First-principles data

We ran PBEsol ΔSCF on r2SCAN geometries on an In interstitial in monoclinic InGaZnO4 (indium gallium zinc oxide) (space group P2/m) (Ga and Zn ordered in rows, charge +3, on the In site with 6 O at 2.17 to 2.23 Å, atom: Zn with 4 O at 1.92 to 2.03 Å, 1 Zn at 2.36 Å and 1 In at 2.90 Å, part of the defect) (remark: such values missed their lab check, which had only other elements) and found that its Zn 2p core-level shift (CLS) referenced to the ideal bulk crystal is 1.49 eV.